Compound & Symmetry & Case & Theory & Result \\
\hline
MnNiZnF$_6$ & P4$_2$nm & - & r2SCAN+U & volume 12 Å³/atom \\
WMnMg2O6 & #7 & - & r2SCAN+U & density 6.08 g/cm³; energy above competing phases 43 meV/atom \\
Nb$_3$NaO$_8$ & Ibam & - & r2SCAN & magnetic moment 0.0 μB/atom \\
NaB$_2$F$_7$ & C2 & - & PBE & bulk modulus 5 GPa \\
HfFeKTe$_4$ & Cm & - & r2SCAN & density 5.46 g/cm³; energy above competing phases 74 meV/atom; cohesive energy 3.71 eV/atom \\
Mn$_2$MgSr$_2$Sb$_2$O$_2$ & I4/mmm & double counting: following, kelvin: 600 & PBEsol+DMFT at 600 K & magnetic ions' share of the states at the poorer edge of that gap 30 % \\
RhPdTe & Pnma & - & r2SCAN & volume 18 Å³/atom \\
Mg$_2$KN$_2$ & C2/m & - & r2SCAN & largest atomic moment 0.40 μB; magnetisation 0.15 T; size of the spin polarisation at Fermi level 100 %; lead of parallel spins over the best other order 1 meV per magnetic atom \\